a single Ir adatom on bare C54-TiSi2(001), including any reaction with the surface; DFT (PBEsol) (remark: the same calculation in r2SCAN+rVV10 missed its lab check; may include a change of the surface itself; it reacts with the surface, and a lower structure may well be missing; the thin slab distorts; the surface is metastable, as it has a lower form); atomic binding energy to the surface, referenced to the atom in vacuum (positive if bound): 9.27 eV
a single Rh adatom on Ru(0001), with a full layer of H in fcc hollows, including any reaction with the surface; r2SCAN+rVV10 (remark: this method missed its lab check; it reacts with the surface, and a lower structure may well be missing); atomic binding energy to the surface, referenced to the atom in vacuum (positive if bound): 4.00 eV
a single In adatom on hydroxylated α-Al2O3(0001), with 15.3 bridging OH per nm², unreacted with the surface; r2SCAN+rVV10 (remark: this method missed its lab check); atomic binding energy to the surface, referenced to the atom in vacuum (positive if bound): 0.99 eV
single Ag adatom on θ-TaN(0001), with a full layer of NH in the places of the next N, without surface reaction; RPBE (remark: the same calculation in r2SCAN+rVV10 missed its lab check; an idealized termination); atomic binding energy to the surface, referenced to the atom in vacuum (positive if bound): 0.17 eV
lone Ti ad-atom on Ir(111), without surface reaction; r2SCAN+rVV10 (remark: this method missed its lab check); atomic binding energy to the surface, referenced to the atom in vacuum (positive if bound): 6.43 eV
lone Ru ad-atom on Cu(100), without surface reaction; r2SCAN+rVV10 (remark: this method missed its lab check); atomic binding energy to the surface, referenced to the atom in vacuum (positive if bound): 3.85 eV
a single Sb adatom on Mo(110), unreacted with the surface; RPBE (remark: the same calculation in r2SCAN+rVV10 missed its lab check); atomic binding energy to the surface, referenced to the atom in vacuum (positive if bound): 4.12 eV
lone ruthenium adatom on otherwise adsorbate-free β-Si3N4(0001), without surface reaction; r2SCAN+rVV10 (remark: this method missed its lab check; the surface is metastable, as it has a lower form); atomic binding energy to the surface, referenced to the atom in vacuum (positive if bound): 5.32 eV
a single Pd adatom on bare β-Mo2N(001), unreacted with the surface; r2SCAN+rVV10 (remark: this method missed its lab check; the slab's magnetism may be an artefact); atomic binding energy to the surface, referenced to the atom in vacuum (positive if bound): 4.39 eV
single Au adatom on bare W-terminated WC(0001), without surface reaction; r2SCAN+rVV10 (remark: this method missed its lab check); atomic binding energy to the surface, referenced to the atom in vacuum (positive if bound): 4.15 eV
single Pt adatom on H-terminated Si(111) (one H per surface Si atom), any adsorbate–surface reaction included; r2SCAN+rVV10 (remark: this method missed its lab check; it reacts with the surface, and a lower structure may well be missing); atomic binding energy to the surface, referenced to the atom in vacuum (positive if bound): 4.64 eV
a single Ni adatom on W(110), unreacted with the surface; RPBE (remark: the same calculation in r2SCAN+rVV10 missed its lab check); atomic binding energy to the surface, referenced to the atom in vacuum (positive if bound): 4.31 eV